First-principles data

cyclo-C(CH3)CH2CH2CH2CH2 adsorbed on Ir(100) was studied in rev-vdW-DF2, where its shortest C–Ir bond length between adsorbate and surface equals 2.15 Å, its shortest H–Ir bond length between adsorbate and surface equals 1.97 Å, its length of the longest C-C bond within the adsorbed species equals 1.55 Å and its longest C–H bond in the adsorbed species equals 1.16 Å.